Computed values

Formula	Case	Method	Remark	Ionization potential [eV]
MoO6W	isolated sheet, -0.8% biaxial strain in its plane	LDA+SOC	doubtful	8.4